DFT results

When free-standing rs-MgO(100) (bulk space group Fm-3m, thickness of 8 cation layers) (2×2 cell, with 4 HF taken up on each face per 35 Å² cell) is calculated with r2SCAN+rVV10 (remark: the same calculation in HSE06 missed its lab check; it may have no barrier to the lower form; sensitive to the arrangement of H; only metastable; the k-mesh can miss a band edge), the bulk-referenced ionization potential on the side with the higher vacuum level is 8.72 eV and the bulk-referenced IP of the surface with the lower vacuum energy is 6.35 eV.
We ran one-shot HSE06 on r2SCAN+rVV10 orbitals and geometries on a free-standing (-101) film of 8 cation layers cut from monoclinic (P21/c) Hf0.5Zr0.5O2 (Hf and Zr in alternate planes, with 1 H2O taken up on each face per 35 Å² cell) (remark: not checked against measurements; sensitive to the arrangement of H; the k-mesh can miss a band edge) and found that its ionization energy averaged over both surfaces is 7.72 eV, its electron affinity averaged over both surfaces is 2.12 eV and its theoretical energy band gap (counting any surface states) is 5.60 eV.
We ran HSE06 on r2SCAN+rVV10 geometries on a free-standing (011) film of 5 cation layers cut from polar orthorhombic (Pca21) ZrO2 (polar axis c, bare) (remark: not checked against measurements; it may have no barrier to the lower form; only metastable; the k-mesh can miss a band edge) and found that its surface ionization energy at the positive end of the polarization is 5.45 eV, its ionization potential (IP) of the negative polar face is 6.88 eV, its Eea (positively polarised face) is 1.53 eV, its Eea (negatively polarised face) is 2.97 eV and its theoretical energy band gap (counting any surface states) is 3.92 eV.
We ran one-shot HSE06 on r2SCAN+rVV10 orbitals and geometries on an isolated slab of 6 cation layers cleaved from bulk rutile TiO2 (P42/mnm) along the (110) plane (bare) (remark: not checked against measurements; the k-mesh can miss a band edge) and found that its ionization energy averaged over both surfaces is 8.32 eV.
When a free-standing (101) film of 5 cation layers cut from tetragonal (P42/nmc) HfO2 (indexed on a 3.6 × 3.6 × 5.2 Å cell, with 1 × (3 O replaced by 2 N) on each face per 45 Å² cell) is calculated with r2SCAN+rVV10 (remark: the same calculation in HSE06 missed its lab check; it may have no barrier to the lower form; only metastable; the k-mesh can miss a band edge), the ionization energy from the bulk VBM averaged over both surfaces is 7.18 eV.
We ran one-shot HSE06 on r2SCAN+rVV10 orbitals and geometries on a wurtzite ZnO (11-20) slab model (space group P63mc, 10 cation layers, no substrate) (bare) (remark: this method missed its lab check; the k-mesh can miss a band edge) and found that its ionization energy from the bulk VBM averaged over both surfaces is 7.31 eV.
We ran HSE06 on r2SCAN+rVV10 geometries on an unsupported 6-cation-layer slab model of the (100) surface of cubic fluorite CeO2 (Fm-3m) (with 4 H2O taken up on each face per 29 Å² cell) (remark: not checked against measurements; some molecules are loosely bound and turn easily; sensitive to the arrangement of H; the k-mesh can miss a band edge) and found that its ionization energy averaged over both surfaces is 8.11 eV, its electron affinity averaged over both surfaces is 4.55 eV and its theoretical energy band gap (counting any surface states) is 3.56 eV.